Formula & Symmetry & Case & Theory & Remark & Substitution energy [eV] \\
\hline
monoclinic AgO₂Sr & C2/m, no. 12 & platinum on the silver site (10-fold site), 1 in every 6 substituted & MACE-MPA-0 (machine-learned potential) & - & -0.9 \\
Cu₂S₅Sb₂ & - & tin on the antimony site in a sheet, 1 in every 8 substituted & PET-MAD-S 1.6 (machine-learned potential) & doubtful: the cells may differ in a second way, such as a distortion that only some of them made, so their differences needn't come from the stated change & -0.6 \\
tetragonal Al₂Ga₅Sb₇ & I-4m2, no. 119 & germanium on the antimony site (site 4 of 4), 1 in every 14 substituted & r2SCAN+SOC & doubtful: it includes the strain energy of another functional's geometry & 0.8 \\
AgZnGa & P3m1 & Al substituting for Ga, 1 in 9 & DFT (LDA) & doubtful: it includes the strain energy of another functional's geometry & -0.1 \\
rhombohedral CsI₆Rb₂Y & R3, no. 146 & bromine on the iodine site (site 1 of 2), 1 in every 18 substituted & MS-B86bl & doubtful: it includes the strain energy of another functional's geometry & -0.6 \\
Ta3FeS6 & P6322 & Mn substituting for Fe, 1 in 4 & DFT-PBEsol & - & -0.2 \\
cubic palladium diselenide (PdSe₂) & Pa-3, no. 205 & lutetium on the palladium site, 1 in every 8 substituted & r2SCAN+D3(BJ)-ATM+SOC & doubtful: it includes the strain energy of another functional's geometry & -2.8 \\
tetragonal AgPt₂S₄ & I4₁/amd, no. 141 & bromine on the sulfur site, 1 in every 16 substituted & rev-vdW-DF2 & doubtful: it includes the strain energy of another functional's geometry & 0.6 \\
hexagonal potassium nitride (K₃N) & P6₃/mcm, no. 193 & phosphorus on the nitrogen site, 1 in every 6 substituted & MACE-MPA-0 (machine-learned potential) & - & -1.6 \\
rhombohedral Al₃LaMn & R-3m, no. 166 & magnesium on the manganese site, 1 in every 7 substituted & DFT-PBEsol & - & 3.1 \\
rhombohedral Al₂Bi₂O₇Sr & R32, no. 155 & germanium on the aluminum site, 1 in every 8 substituted & LAK & doubtful: it includes the strain energy of another functional's geometry & 5.1 \\
monoclinic Au₄Ti & C2/m, no. 12 & nickel on the gold site, 1 in every 24 substituted & r2SCAN+rVV10 & - & -0.1 \\